Calculated properties

We ran r2SCAN meta-GGA on a neutral Vac_O center in RhIrSrO6 (P312) (27-site supercell, all Δμ = 0 relative to the elemental phases) and found that its defect formation energy is 2.49 eV.
When the (101) surface of MgY5Sc4 (P4/mmm) (10.2 Å film) is calculated with HSEsol, the workfunction is 3.26 eV.
We ran r2SCAN meta-GGA on As substituting for Al in MnCo2Al (Fm-3m) (1 in 8) and found that its a-axis length is 5.667 Å, its mean dopant–neighbour distance over the 8 closest atoms is 2.420 Å and its ΔV_atom/V_atom is 0.290 %.
We ran DFT-LDA on the (110) surface of ScZrN2 (P4/mmm) (4.5 Å film) and found that its density of states N(E) averaged over approximately EF ± 0.2 eV is 0.336 states/eV per atom.
We ran r2SCAN meta-GGA on NbTa2Sr4LiO12 (I4/mmm) (remark: doubtful) and found that its hole conductivity effective mass (directional harmonic mean) is 1.335 m_0.
We ran vdW-DF-C09 on Cu3BiSe4 (I-42m) and found that its density of states N(E) averaged over approximately EF ± 0.4 eV is 0.582 states/eV per atom.
We ran GAM on the (100) face of NbVO4 (Cmm2) (film thickness 9.9 Å) (remark: doubtful: it includes the strain energy of another functional's geometry) and found that its γ_surf is 0.64 J/m^2.
We ran DFT (PBEsol) on PdMn2Sc3Ge3 (Amm2) (remark: not the ground state) and found that its speed of sound (longitudinal, polycrystalline) is 5.590 km/s, its shear sound speed (polycrystalline) is 3.257 km/s and its Debye temperature from elastic constants is 426.8 K.
We ran LAK on the (001) surface of BaSn2O3 (Imma) (15.4 Å film) (remark: doubtful: it includes the strain energy of another functional's geometry) and found that its γ_surf is 0.27 J/m^2.
We ran PET-OMat-S+D3(BJ) (machine-learned potential) on Al4SeS5 (Cm) and found that its atomic volume is 19.8 Å^3/atom.
We ran HSEsol on Nb substituting for Sc in Sc2Zn3In3 (Pmmm) (25% Nb) and found that its density of states N(E) averaged over approximately EF ± 0.4 eV is 0.281 states/eV per atom.
When ZrS (P4/nmm) is calculated with TPSS, the density of states N(E) averaged over approximately EF ± 0.4 eV is 0.585 states/eV per atom.
We ran r2SCAN-L on a neutral Vac_W center (next to 8 W) in Mo2W5Ta (I4/mmm) (32-atom simulation cell) and found that its density of states N(E) averaged over approximately EF ± 0.4 eV is 0.517 states/eV per atom.
When a Hf_Y center (next to 6 S) in Y6Se2S3 (C2/m) (substituted fraction x = 1/18) is calculated with HSE06 hybrid DFT, the density of states N(E) averaged over approximately EF ± 0.4 eV is 0.508 states/eV per atom.
We ran r2SCAN meta-GGA on a neutral Vac_Ni center (next to 8 Al and 4 Ni) in Al5Ni3PtTi (P1) (30-site supercell, all Δμ = 0 relative to the elemental phases) and found that its defect formation energy is 1.28 eV.
We ran vdW-DF3-opt2 on the (110) face of In2AgCa3 (P4/mmm) (film thickness 7.8 Å) (remark: doubtful) and found that its density of states N(E) averaged over approximately EF ± 0.2 eV is 0.658 states/eV per atom.
When the (001) surface of Cs2CaF4 (I4/mmm) (14.7 Å film) is calculated with SevenNet-l3i5 (machine-learned potential), the γ_surf is 0.14 J/m^2.
We ran r2SCAN meta-GGA on Pd4ScAs2 (P4_2/mnm) and found that its a-axis length is 7.606 Å, its c-axis lattice parameter is 4.029 Å, its crystal density is 8.840 g/cm^3, its mean nearest-neighbour distance is 2.509 Å and its closest atom–atom distance is 2.450 Å.
We ran DFT-LDA on a Cd_Mg center (site 1 of 2) in RhMg2Sr (R3m) (substituted fraction x = 1/16) (remark: doubtful: it includes the strain energy of another functional's geometry) and found that its ΔE_sub is -0.25 eV.
When a sheet of BiSbSeTe2 is calculated with r2SCAN+SOC (remark: doubtful: it includes the strain energy of another functional's geometry), the formation energy per atom is -0.20 eV atom⁻¹.
When a neutral V vacancy (next to 8 V) in V3Ru (Fm-3m) (32-atom cell, Ru-rich) is calculated with MS0 (remark: doubtful: it includes the strain energy of another functional's geometry), the defect formation energy is 1.98 eV.
When the (0001) face of WV4 (R-3m) (film thickness 13.0 Å) is calculated with r2SCAN meta-GGA, the density of states N(E) averaged over approximately EF ± 0.2 eV is 1.433 states/eV per atom.
When a two-dimensional crystal of CdCa2I6 (P-31m) (4 monolayers) is calculated with rVV10 (remark: doubtful), the electron effective mass m* is 0.39 m_0.
When Pd substituting for Cu in La5CuBi3 (P63/mcm) (1 in 4) is calculated with r2SCAN+rVV10, the density of states N(E) averaged over approximately EF ± 0.4 eV is 0.982 states/eV per atom.